Relaxed structures from a DFT study of these cases:
- Au on Si's site with added H near the interface of HfO2/SiO2 on Si0.75Ge0.25(001) strained to Si
- Au on Si's site near the interface of HfO2/SiO2 on Si0.75Ge0.25(001) strained to Si

They can include metastable forms and reference structures, such as a clean host or a free molecule. Learned potentials proposed many of the starting structures, and made any amorphous part.

A periodic cell (AuGe22H5Hf33O130Si99, charge -4), relaxed in r2SCAN:
290
Lattice="10.8885 0 0 0 10.8885 0 1.0626 -0.3853 38.1647" pbc="T T T"
O 2.814 2.781 0.108
O 8.277 8.141 0.132
Si 4.021 3.88 0.24
Si 9.444 9.277 0.199
Si 1.967 7.067 0.287
Si 4.044 9.401 0.292
Si 1.566 1.767 0.363
Si 7.163 6.993 0.403
Si 7.474 1.801 0.486
Si 9.115 3.573 0.5
Si 0.212 8.143 1.494
Ge 2.8 0.065 1.554
Si 8.486 0.054 1.64
Si 5.65 2.779 1.6
Si 3.032 5.52 1.644
Ge 5.558 8.191 1.645
Ge 8.264 5.395 1.73
Ge 10.923 2.765 1.794
Si 4.275 1.386 2.937
Ge 1.531 4.223 3.015
Si 9.778 6.794 2.957
Si 1.487 9.522 2.97
Ge 6.996 9.618 2.982
Si 6.88 4.087 3.129
Si 4.3 6.811 3.118
Si 9.732 1.291 3.187
Si 5.588 0.054 4.375
Ge 2.915 2.742 4.36
Si 8.303 2.711 4.428
Si 0.164 5.516 4.442
Si 2.876 8.204 4.375
Ge 8.377 8.155 4.355
Si 5.613 5.461 4.509
Si 0.229 10.839 4.473
Si 1.569 1.369 5.792
Si 6.945 1.368 5.771
Si 4.227 4.107 5.803
Si 9.686 4.096 5.77
Si 7.007 6.81 5.812
Si 1.533 6.858 5.766
Si 9.714 9.516 5.783
Si 4.255 9.562 5.757
Si 11.066 2.733 7.12
Si 5.623 8.187 7.126
Ge 8.332 -0.006 7.15
Si 2.944 0.051 7.168
Ge 5.584 2.719 7.165
Ge 2.868 5.487 7.178
Si 8.36 5.454 7.182
Ge 11.038 8.147 7.189
Si 9.742 1.37 8.507
Si 1.479 4.095 8.532
Si 4.301 6.838 8.534
Si 6.972 9.492 8.54
Ge 1.555 9.569 8.548
Si 4.261 1.371 8.605
Ge 6.966 4.105 8.585
Si 9.681 6.785 8.602
Si 5.681 -0.011 9.902
Si 11.024 0 9.916
Si 2.899 2.824 9.883
Ge 8.337 2.633 9.951
Si 11.037 5.431 9.96
Si 5.554 5.463 9.951
Ge 2.937 8.174 9.967
Si 8.319 8.156 9.956
Si 1.544 1.4 11.132
Si 4.231 4.114 11.336
Si 9.633 4.101 11.307
Si 1.498 6.82 11.329
Si 6.953 6.787 11.312
Si 4.352 9.572 11.293
Si 6.969 1.262 11.362
Si 9.682 9.519 11.353
H 6.718 3.668 11.816
Ge 2.979 0.153 12.529
Ge 11.032 2.663 12.537
Si 2.936 5.549 12.641
Au 5.732 2.794 12.735
Ge 5.667 8.185 12.749
Si 11.07 8.188 12.706
Si 8.329 -0.036 12.75
Ge 8.306 5.471 12.787
Si 1.644 9.612 13.833
Ge 1.568 4.071 13.852
Si 9.723 1.335 14.05
Si 4.342 1.388 14.061
Si 9.741 6.859 14.122
Si 4.229 6.867 14.163
Si 6.984 4.121 14.303
Ge 7.028 9.55 14.332
Si 2.645 2.483 15.198
Si 10.956 5.205 15.243
Si 0.528 0.188 15.254
Si 3.253 8.743 15.293
Si 8.734 3.009 15.37
Si 5.016 10.42 15.368
Si 5.871 5.793 15.494
O 1.526 1.398 15.733
Si 8.241 7.886 15.654
O 9.92 4.063 15.871
O 6.976 6.909 15.971
H 0.861 5.827 16.328
O 3.027 3.353 16.531
O 8.232 2.17 16.698
O 11.17 10.221 16.65
H 5.264 -0.121 16.801
O 2.448 8.599 16.76
O 5.12 5.426 16.906
O 8.897 8.108 17.16
Si 1.268 9.338 17.606
Si 2.585 3.393 18.078
O 6.468 3.503 18.058
Si 7.872 2.694 18.181
O 1.068 3.991 18.249
O 10.028 5.918 18.17
Si 5.322 4.629 18.28
Si 9.794 7.509 18.377
O 11.233 8.247 18.366
O 2.669 1.892 18.644
O 9.219 3.478 18.679
O 1.973 10.253 18.739
O 3.829 4.189 18.783
Si 10.498 4.496 18.816
O 7.498 1.476 19.154
O 5.963 5.539 19.457
Si 2.073 0.739 19.579
O 9.06 7.751 19.829
O 0.578 1.247 19.987
O 6.71 10.024 20.128
Si 7.577 0.488 20.422
O 10.721 4.729 20.39
O 9.177 0.188 20.603
O 2.976 0.541 20.896
Si 6.393 5.133 20.97
Si 10.445 0.981 21.19
O 7.824 4.438 21.212
Si 9.202 7.95 21.439
Hf 5.995 8.746 21.451
O 5.271 4.105 21.566
O 6.414 6.59 21.688
O 4.135 8.127 21.675
O 7.121 1.142 21.815
O 3.205 5.698 21.776
O 10.334 8.922 21.89
O 10.058 2.354 22.033
Hf 9.696 4.402 21.985
O 2.829 3.099 22.228
O 9.321 6.509 22.233
O 7.851 8.503 22.235
Si 3.863 4.321 22.297
O 1.59 7.714 22.266
O 11.185 0.257 22.44
Si 3.062 7.177 22.415
O 5.409 10.171 22.735
Hf 3.144 1.002 22.799
O 11.276 4.743 23.273
Hf 0.775 9.213 23.311
O 2.7 9.952 23.442
Hf 7.583 6.596 23.522
Hf 6.596 0.777 23.703
O 4.842 1.814 23.655
O 1.663 1.764 23.889
O 3.842 4.531 23.958
O 6.457 4.946 23.958
Hf 10.478 1.507 24.1
O 8.856 4.811 24.104
O 3.435 7.204 24.07
O 8.446 1.928 24.173
O 5.903 7.58 24.198
Hf 1.853 3.792 24.305
Hf 4.492 9.197 24.398
Hf 10.444 5.994 24.848
O 11.502 7.814 24.824
O 8.801 7.409 24.908
O 10.75 10.592 24.883
O 6.366 10.061 25.022
Hf 5.032 5.875 25.119
Hf 7.479 3.556 25.18
O 3.919 0.173 25.386
O 11.022 3 25.397
O 1.409 5.447 25.534
O 6.524 1.667 25.621
Hf 4.501 2.187 25.851
O 2.687 3.021 26.033
O 5.554 3.973 26.09
Hf 2.138 7.257 26.206
O 3.698 8.612 26.184
O 6.761 6.203 26.417
O 3.734 5.944 26.63
O 9.902 5.922 26.741
O 8.737 9.709 26.682
Hf 8.431 7.578 26.937
Hf 10.616 10.389 26.953
Hf 6.767 10.497 26.952
O 1.607 0.732 27.146
O 7.977 3.711 27.065
O 1.361 9.078 27.106
O 9.997 1.409 27.205
Hf 3.248 10.352 27.197
Hf 0.988 2.628 27.319
O 4.555 1.255 27.615
O 6.868 8.587 27.756
Hf 6.543 4.989 28.059
O 1.919 6.82 28.23
O 10.076 7.855 28.197
O 7.227 1.094 28.3
O 10.389 3.836 28.375
Hf 8.851 2.427 28.494
O 2.243 3.757 28.49
O 4.919 3.856 28.726
Hf 3.45 5.439 28.662
O 8.119 6.083 28.722
Hf 10.046 5.789 28.887
O 5.191 6.535 28.907
O 10.651 10.283 29.043
Hf 0.889 8.471 29.169
O 2.881 9.612 29.163
Hf 5.561 1.9 29.341
Hf 5.581 8.577 29.307
O 7.286 3.417 29.549
O 0.893 1.852 29.581
O 5.399 -0.193 29.98
O 3.686 1.585 30.141
O 11.11 6.887 30.313
O 9.225 1.825 30.416
Hf 2.308 2.998 30.376
O 7.199 8.386 30.397
O 2.865 5.139 30.544
Hf 10.861 0.461 30.746
Hf 3.606 10.447 30.798
O 9.523 4.626 30.925
O 4.442 8.575 31.129
O 0.872 9.351 31.08
O 5.819 2.551 31.429
Hf 7.894 3.228 31.515
O 1.887 0.846 31.831
O 1.031 3.724 31.864
Si 7.6 8.469 31.937
Si 10.538 4.509 32.16
O 7.071 4.929 32.225
O 9.082 7.909 32.188
O 3.46 3.419 32.266
Hf 11.065 7.865 32.271
O 2.352 7.237 32.417
O 9.841 0.092 32.46
O 7.393 9.985 32.465
Hf 2.471 5.22 32.604
Si 4.788 2.63 32.679
O 7.786 1.729 32.811
O 11.156 5.834 32.836
O 6.483 7.599 32.842
O 3.171 9.855 32.965
Si 8.36 0.251 33.071
O 4.2 1.15 33.074
O 4.705 5.954 33.083
Hf 4.041 7.969 33.063
Si 2.691 0.488 33.21
Si 6.356 5.966 33.196
O 9.74 3.582 33.265
O 5.398 3.33 34.03
O 11.11 8.727 34.079
O 1.868 0.801 34.529
O 2.408 5.2 34.579
O 7.142 5.869 34.637
O 8.206 0.063 34.705
Si 9.936 3.442 34.909
O 3.407 7.617 34.98
O 11.466 2.914 35.273
O 9.218 7.466 35.408
O 8.756 2.499 35.459
O 3.446 2.558 35.53
Si 5.074 2.811 35.544
O 9.572 4.912 35.466
Si 10.719 8.137 35.51
Si 1.912 1.99 35.629
Si 8.427 6.07 35.61
Si 2.425 6.465 35.578
Si 7.762 1.233 35.716
O 6.151 1.576 35.697
O 11.799 6.993 35.878
O 5.41 3.803 36.801
O 10.77 9.21 36.769
O 1.813 1.291 37.089
O 2.812 5.874 37.059
O 7.797 6.009 37.112
O 8.086 0.746 37.219
H 5.762 9.586 37.251
H 10.695 3.629 37.359
O 3.994 7.918 37.983

A periodic cell (AuGe22H5Hf33O130Si99, charge -3, net moment 1 μB), relaxed in r2SCAN:
290
Lattice="10.8885 0 0 0 10.8885 0 1.0626 -0.3853 38.1647" pbc="T T T"
O 2.838 2.771 0.061
O 8.306 8.134 0.11
Si 4.042 3.87 0.223
Si 9.469 9.272 0.201
Si 1.594 1.752 0.334
Si 1.995 7.061 0.294
Si 4.068 9.389 0.283
Si 7.199 6.983 0.407
Si 7.499 1.8 0.484
Si 9.14 3.568 0.486
Ge 2.826 0.058 1.542
Si 0.239 8.141 1.493
Si 8.507 0.05 1.635
Si 5.673 2.778 1.591
Si 3.061 5.509 1.639
Ge 5.584 8.183 1.636
Ge 8.3 5.388 1.73
Ge 0.066 2.756 1.769
Si 4.301 1.382 2.927
Ge 1.556 4.212 3.004
Si 9.808 6.789 2.957
Si 1.514 9.521 2.967
Ge 7.019 9.612 2.977
Si 6.904 4.086 3.124
Si 4.327 6.806 3.112
Si 9.759 1.291 3.174
Ge 8.402 8.151 4.349
Si 5.611 0.05 4.369
Ge 2.945 2.737 4.351
Si 8.33 2.71 4.421
Si 0.196 5.511 4.436
Si 2.903 8.2 4.372
Si 5.64 5.463 4.508
Si 0.252 10.84 4.467
Si 1.598 1.368 5.783
Si 6.971 1.367 5.763
Si 4.252 4.107 5.798
Si 9.713 4.096 5.765
Si 7.032 6.817 5.813
Si 1.56 6.853 5.765
Si 9.738 9.512 5.776
Si 4.28 9.56 5.756
Ge 8.353 -0.01 7.142
Si 0.216 2.739 7.112
Si 5.646 8.193 7.135
Si 2.963 0.048 7.165
Ge 5.609 2.718 7.159
Ge 2.895 5.484 7.18
Si 8.388 5.46 7.174
Ge 11.063 8.146 7.186
Si 9.791 1.354 8.478
Si 1.507 4.096 8.543
Si 4.329 6.831 8.54
Si 4.267 1.385 8.598
Ge 6.995 4.11 8.571
Si 9.699 6.793 8.603
Si 6.987 9.512 8.551
Ge 1.58 9.563 8.552
Si 5.675 0.012 9.909
Si 11.054 0.001 9.922
Ge 8.4 2.636 9.897
Si 2.932 2.836 9.906
Si 11.061 5.44 9.96
Si 5.585 5.453 9.955
Ge 2.963 8.168 9.971
Si 8.334 8.168 9.957
Si 1.571 1.401 11.147
Si 7.018 1.291 11.334
Si 9.659 4.099 11.299
Si 1.522 6.815 11.341
Si 6.965 6.795 11.305
Si 4.359 9.579 11.307
Si 4.312 4.087 11.362
Si 9.692 9.53 11.357
H 7.034 3.031 11.875
Ge 11.048 2.663 12.547
Ge 2.971 0.13 12.562
Si 2.968 5.523 12.635
Si 11.071 8.181 12.715
Si 8.333 -0.018 12.765
Au 5.709 2.713 12.835
Ge 8.297 5.456 12.761
Ge 5.67 8.182 12.751
Ge 1.59 4.066 13.867
Si 1.627 9.6 13.869
Si 4.32 1.326 14.129
Si 9.725 1.347 14.064
Si 9.728 6.839 14.104
Si 4.22 6.865 14.163
Si 6.974 4.141 14.292
Ge 7.017 9.554 14.334
Si 2.634 2.461 15.227
Si 10.961 5.21 15.238
Si 0.512 0.188 15.286
Si 3.234 8.718 15.327
Si 8.73 3.037 15.363
Si 5.002 10.368 15.422
Si 5.867 5.811 15.488
Si 8.235 7.884 15.632
O 1.489 1.411 15.777
O 9.927 4.072 15.886
O 6.966 6.924 15.989
H 0.855 5.846 16.325
O 3.031 3.323 16.565
O 8.219 2.204 16.698
O 11.164 10.231 16.695
O 2.434 8.593 16.808
O 5.098 5.446 16.899
H 5.27 10.694 16.857
O 8.907 8.119 17.136
Si 1.259 9.345 17.645
Si 2.581 3.389 18.103
O 6.465 3.553 18.073
Si 7.857 2.725 18.172
O 10.02 5.926 18.166
O 1.061 3.985 18.267
Si 5.299 4.659 18.272
Si 9.778 7.518 18.36
O 11.211 8.264 18.415
O 2.674 1.907 18.724
O 9.206 3.488 18.708
O 3.816 4.212 18.799
Si 10.491 4.506 18.806
O 1.966 10.256 18.794
O 7.453 1.508 19.142
O 5.925 5.577 19.461
Si 2.059 0.744 19.631
O 8.999 7.742 19.806
O 0.559 1.256 20.024
O 6.665 10.061 20.136
Si 7.537 0.532 20.407
O 10.712 4.762 20.386
O 9.132 0.224 20.594
O 2.927 0.551 20.982
Si 6.364 5.171 20.963
Si 10.395 1.011 21.196
O 7.803 4.506 21.239
Si 9.175 7.972 21.4
Hf 5.983 8.783 21.455
O 5.264 4.132 21.589
O 6.365 6.636 21.683
O 7.093 1.186 21.809
O 3.227 5.731 21.823
O 10.331 8.935 21.805
O 10.027 2.393 22.04
Hf 9.691 4.441 21.968
O 4.134 8.202 22.004
O 9.296 6.555 22.242
O 7.829 8.548 22.218
O 2.817 3.125 22.285
Si 3.866 4.336 22.336
O 1.543 7.691 22.308
O 11.072 0.269 22.474
Si 3.006 7.166 22.52
O 5.38 10.25 22.717
Hf 3.133 1.011 22.88
O 11.258 4.791 23.285
Hf 0.698 9.226 23.296
O 2.6 9.952 23.444
Hf 7.557 6.61 23.501
Hf 6.573 0.819 23.69
O 4.864 1.906 23.674
O 1.603 1.787 23.887
O 3.829 4.545 24.001
O 6.439 4.976 23.981
Hf 10.433 1.521 24.102
O 8.834 4.845 24.109
O 8.411 1.965 24.167
O 3.341 7.171 24.184
O 5.861 7.589 24.206
Hf 1.815 3.813 24.307
Hf 4.439 9.18 24.298
O 11.447 7.827 24.823
Hf 10.408 6.023 24.868
O 8.727 7.441 24.925
O 10.657 10.593 24.888
O 6.268 10.106 25.012
Hf 5.013 5.901 25.145
Hf 7.479 3.581 25.17
O 3.782 0.275 25.264
O 10.988 3.038 25.4
O 6.523 1.679 25.647
O 1.365 5.466 25.578
Hf 4.49 2.223 25.814
O 2.672 3.029 26.041
O 5.559 4.001 26.114
Hf 2.121 7.293 26.181
O 3.673 8.696 26.156
O 6.701 6.253 26.458
O 3.729 5.99 26.667
O 9.818 5.972 26.75
O 8.599 9.762 26.689
Hf 8.317 7.618 26.932
Hf 10.505 10.39 26.944
Hf 6.659 10.606 26.929
O 1.515 0.754 27.061
O 7.981 3.738 27.057
O 1.292 9.105 27.052
Hf 3.112 10.424 27.095
O 9.951 1.432 27.193
Hf 0.95 2.668 27.305
O 4.632 1.135 27.536
O 6.66 8.691 27.746
Hf 6.518 4.949 28.045
O 1.907 6.863 28.233
O 9.996 7.928 28.162
O 7.236 1.136 28.32
O 10.382 3.881 28.358
Hf 8.856 2.46 28.507
O 2.24 3.761 28.483
O 4.893 3.786 28.693
Hf 3.391 5.45 28.658
O 8.05 6.142 28.708
Hf 9.98 5.832 28.873
O 5.206 6.436 28.988
O 10.607 10.317 29.037
Hf 0.833 8.502 29.139
O 2.759 9.694 29.078
Hf 5.573 1.928 29.309
O 0.908 1.854 29.536
O 7.29 3.458 29.546
Hf 5.757 8.362 29.5
O 5.403 10.505 29.765
O 3.733 1.521 30.089
O 11.048 6.926 30.28
O 9.247 1.855 30.417
Hf 2.341 2.96 30.362
O 2.865 5.116 30.543
O 7.345 8.189 30.532
Hf 10.879 0.474 30.738
Hf 3.623 10.377 30.689
O 9.529 4.638 30.9
O 4.427 8.5 31.073
O 0.875 9.351 31.061
O 5.839 2.522 31.393
Hf 7.91 3.233 31.525
O 1.935 0.84 31.766
O 1.043 3.673 31.829
Si 10.56 4.484 32.12
Si 7.68 8.401 32.091
O 3.486 3.382 32.237
O 7.07 4.931 32.221
Hf 11.132 7.853 32.288
O 9.861 0.096 32.444
O 2.375 7.209 32.41
O 9.141 7.844 32.367
O 7.437 9.953 32.458
Hf 2.49 5.179 32.609
Si 4.822 2.603 32.662
O 7.785 1.707 32.783
O 11.212 5.799 32.785
O 6.484 7.589 32.931
O 3.205 9.833 32.879
O 4.25 1.117 33.039
Si 8.384 0.246 33.07
O 4.713 5.934 33.087
Hf 4.042 7.945 33.1
Si 2.737 0.47 33.15
O 9.744 3.571 33.224
Si 6.362 5.93 33.237
O 5.428 3.317 34.002
O 11.177 8.71 34.085
O 1.912 0.776 34.468
O 2.426 5.184 34.575
O 8.23 0.054 34.693
O 7.17 5.82 34.654
Si 9.962 3.422 34.88
O 3.404 7.598 34.969
O 11.491 2.877 35.214
O 8.771 2.491 35.416
O 9.619 4.9 35.424
O 9.243 7.454 35.39
O 3.47 2.542 35.475
Si 5.097 2.798 35.528
Si 10.742 8.126 35.515
Si 1.941 1.957 35.588
Si 8.47 6.048 35.615
Si 2.429 6.437 35.594
Si 7.784 1.226 35.711
O 6.173 1.561 35.666
O 11.806 6.962 35.873
O 5.431 3.795 36.774
O 10.8 9.201 36.761
O 1.849 1.263 37.046
O 2.835 5.859 37.061
O 7.851 5.978 37.112
O 8.113 0.75 37.207
H 5.783 9.573 37.237
H 10.701 3.614 37.331
O 4.019 7.905 37.961

A periodic cell (AuGe22H5Hf33O130Si99, charge -2), relaxed in r2SCAN:
290
Lattice="10.8885 0 0 0 10.8885 0 1.0626 -0.3853 38.1647" pbc="T T T"
O 2.843 2.767 0.03
O 8.314 8.132 0.084
Si 4.045 3.867 0.216
Si 9.474 9.273 0.199
Si 1.6 1.75 0.327
Si 2.001 7.062 0.298
Si 4.074 9.384 0.274
Si 7.208 6.984 0.403
Si 7.505 1.802 0.485
Si 9.146 3.57 0.478
Ge 2.835 0.056 1.533
Si 0.246 8.143 1.492
Si 8.514 0.05 1.632
Si 5.677 2.776 1.585
Si 3.068 5.506 1.635
Ge 5.593 8.183 1.629
Ge 8.312 5.392 1.725
Ge 0.075 2.759 1.76
Si 4.305 1.384 2.924
Ge 1.563 4.213 3.003
Si 9.816 6.794 2.958
Si 1.525 9.522 2.962
Ge 7.025 9.614 2.973
Si 6.917 4.082 3.113
Si 4.338 6.803 3.106
Si 9.772 1.292 3.167
Ge 8.412 8.16 4.348
Si 5.62 0.054 4.366
Ge 2.949 2.739 4.352
Si 8.345 2.712 4.415
Si 0.207 5.516 4.436
Si 2.913 8.2 4.365
Si 0.266 -0.045 4.462
Si 5.653 5.455 4.495
Si 4.285 9.563 5.749
Si 1.603 1.37 5.786
Si 6.986 1.369 5.758
Si 4.265 4.108 5.793
Si 9.727 4.1 5.766
Si 7.043 6.81 5.795
Si 1.573 6.857 5.766
Si 9.754 9.521 5.777
Ge 8.373 0.003 7.145
Si 0.227 2.746 7.122
Si 5.649 8.173 7.106
Si 2.97 0.051 7.164
Ge 5.622 2.718 7.153
Ge 2.912 5.485 7.177
Si 8.405 5.474 7.169
Ge 11.078 8.154 7.188
Si 9.793 1.38 8.505
Si 1.541 4.092 8.547
Si 4.332 6.842 8.54
Si 7.016 9.466 8.5
Si 4.291 1.376 8.591
Ge 6.991 4.139 8.553
Si 9.725 6.794 8.609
Ge 1.582 9.579 8.561
Si 5.692 -0.065 9.838
Si 11.064 0.023 9.945
Ge 8.419 2.72 9.897
Si 2.967 2.83 9.915
Si 5.601 5.48 9.956
Si 11.1 5.45 9.963
Ge 2.965 8.178 9.979
Si 8.36 8.177 9.96
Si 7.117 1.198 11.17
Si 1.602 1.409 11.168
Si 9.708 4.123 11.312
Si 6.988 6.812 11.308
Si 4.38 9.572 11.309
Si 4.298 4.152 11.367
Si 1.514 6.854 11.366
Si 9.691 9.559 11.382
H 6.055 2.092 11.729
Ge 3.01 0.135 12.574
Ge 11.077 2.671 12.565
Ge 8.352 5.49 12.739
Si 2.958 5.561 12.655
Si 8.316 0.011 12.797
Ge 5.681 8.18 12.763
Si 11.071 8.222 12.754
Au 5.383 3.077 13.211
Ge 1.612 4.078 13.891
Si 1.656 9.629 13.894
Si 9.735 1.362 14.074
Si 9.74 6.854 14.126
Si 4.257 1.29 14.228
Si 4.234 6.863 14.181
Si 7.089 4.223 14.303
Ge 7.006 9.569 14.349
Si 0.505 0.2 15.314
Si 2.581 2.442 15.278
Si 10.99 5.231 15.257
Si 8.786 3.071 15.381
Si 3.242 8.704 15.35
Si 5.915 5.843 15.495
Si 4.997 10.349 15.476
Si 8.241 7.913 15.644
O 1.371 1.481 15.864
O 9.99 4.08 15.944
O 6.942 7.008 16.041
H 0.886 5.884 16.336
O 3.033 3.309 16.601
O 8.236 2.241 16.706
O 11.166 10.212 16.71
O 2.441 8.58 16.838
O 5.141 5.427 16.895
H 5.288 10.658 16.911
O 8.93 8.145 17.148
Si 1.269 9.343 17.663
Si 2.594 3.399 18.133
O 6.473 3.545 18.143
Si 7.875 2.736 18.182
O 10.025 5.939 18.18
O 1.075 3.995 18.303
Si 5.313 4.664 18.278
Si 9.79 7.532 18.366
O 11.222 8.276 18.461
O 2.695 1.933 18.799
O 9.215 3.498 18.75
O 3.828 4.237 18.817
Si 10.501 4.518 18.807
O 1.98 10.269 18.809
O 7.494 1.491 19.132
O 5.933 5.596 19.473
Si 2.061 0.748 19.655
O 8.994 7.739 19.818
O 11.439 1.249 20.037
O 6.665 10.07 20.152
Si 7.532 0.546 20.411
O 10.723 4.788 20.396
O 9.115 0.228 20.661
O 2.901 0.55 21.034
Si 6.364 5.178 20.967
Si 10.395 1.018 21.212
O 7.808 4.538 21.285
Si 9.181 7.979 21.401
Hf 5.989 8.778 21.444
O 5.267 4.139 21.605
O 6.348 6.642 21.7
O 7.052 1.218 21.8
O 3.233 5.747 21.832
O 10.329 8.952 21.805
Hf 9.711 4.458 21.966
O 10.036 2.405 22.062
O 4.141 8.22 22.079
O 7.826 8.546 22.225
O 2.823 3.133 22.326
Si 3.868 4.35 22.346
O 9.318 6.573 22.272
O 1.536 7.692 22.32
O 11.074 0.281 22.496
Si 2.997 7.172 22.539
O 5.4 10.247 22.728
Hf 3.12 1.019 22.923
O 11.274 4.801 23.315
Hf 0.686 9.231 23.297
Hf 7.561 6.606 23.489
O 2.583 9.945 23.461
Hf 6.564 0.834 23.674
O 4.88 1.931 23.73
O 1.585 1.804 23.912
O 3.825 4.576 24.011
O 6.449 4.978 23.991
Hf 10.426 1.534 24.103
O 8.841 4.85 24.132
O 8.398 1.965 24.165
O 3.325 7.183 24.216
O 5.864 7.584 24.23
Hf 1.83 3.817 24.333
Hf 4.437 9.17 24.276
O 11.447 7.822 24.83
Hf 10.411 6.025 24.883
O 8.706 7.439 24.95
O 10.619 10.596 24.892
O 6.211 10.128 25.045
Hf 5.022 5.899 25.149
O 3.71 0.317 25.233
Hf 7.492 3.587 25.171
O 10.983 3.055 25.421
O 1.359 5.468 25.63
O 6.563 1.654 25.696
Hf 4.522 2.179 25.861
O 2.702 3.001 26.066
O 5.573 3.99 26.107
Hf 2.142 7.302 26.169
O 3.702 8.754 26.189
O 6.683 6.255 26.492
O 3.741 6.003 26.672
O 8.591 9.756 26.682
O 9.774 5.984 26.765
Hf 6.806 -0.254 26.903
Hf 8.282 7.57 26.937
Hf 10.511 10.405 26.943
O 1.445 0.759 27.009
O 1.269 9.107 27.03
O 7.983 3.74 27.066
Hf 3.013 10.458 27.06
O 9.913 1.435 27.196
Hf 0.928 2.699 27.311
O 4.681 0.887 27.514
O 6.476 8.809 27.711
Hf 6.496 4.898 28.052
O 1.933 6.891 28.232
O 9.959 7.933 28.177
O 7.254 1.12 28.344
O 10.378 3.899 28.355
Hf 8.865 2.481 28.533
O 2.223 3.781 28.478
O 4.885 3.67 28.635
Hf 3.368 5.457 28.654
O 8.011 6.154 28.709
Hf 9.943 5.84 28.902
O 5.21 6.381 29.006
O 2.76 9.705 29.029
O 10.606 10.32 29.03
Hf 0.819 8.496 29.134
Hf 5.582 1.867 29.354
O 0.911 1.852 29.503
Hf 5.749 8.318 29.539
O 7.286 3.452 29.559
O 5.399 10.477 29.82
O 3.712 1.493 30.047
O 11.055 6.919 30.266
O 9.267 1.866 30.427
Hf 2.343 2.956 30.354
O 2.886 5.099 30.539
O 7.367 8.189 30.513
Hf 10.886 0.474 30.739
Hf 3.596 10.351 30.678
O 9.524 4.651 30.883
O 4.39 8.458 31.041
O 0.9 9.344 31.043
O 5.833 2.491 31.387
Hf 7.914 3.228 31.549
O 1.931 0.837 31.752
O 1.037 3.667 31.805
Si 10.558 4.485 32.105
Si 7.695 8.385 32.084
O 3.484 3.362 32.222
O 7.055 4.917 32.212
O 9.155 7.822 32.344
Hf 11.149 7.851 32.3
O 9.863 0.077 32.426
O 2.376 7.194 32.409
O 7.447 9.933 32.453
Hf 2.494 5.165 32.617
Si 4.816 2.583 32.665
O 7.784 1.683 32.767
O 11.217 5.793 32.772
O 6.483 7.574 32.899
O 3.194 9.818 32.85
O 4.247 1.093 33.019
Si 8.389 0.227 33.071
Si 2.731 0.457 33.142
O 4.708 5.926 33.086
Hf 4.036 7.931 33.115
O 9.729 3.569 33.196
Si 6.358 5.92 33.236
O 5.43 3.302 33.99
O 11.175 8.713 34.077
O 1.906 0.761 34.456
O 2.428 5.177 34.572
O 7.171 5.821 34.642
O 8.238 0.044 34.689
Si 9.959 3.416 34.866
O 3.397 7.588 34.961
O 11.491 2.867 35.177
O 3.469 2.529 35.443
O 8.763 2.485 35.384
O 9.619 4.899 35.393
O 9.242 7.453 35.366
Si 5.097 2.785 35.526
Si 10.737 8.128 35.515
O 6.173 1.546 35.647
Si 1.939 1.947 35.579
Si 8.473 6.046 35.61
Si 2.421 6.427 35.601
Si 7.785 1.218 35.709
O 11.798 6.954 35.847
O 5.434 3.789 36.758
O 10.808 9.201 36.752
O 1.847 1.262 37.034
O 2.827 5.857 37.061
O 7.86 5.973 37.103
O 8.123 0.753 37.199
H 5.786 9.564 37.222
H 10.695 3.602 37.312
O 4.027 7.898 37.945
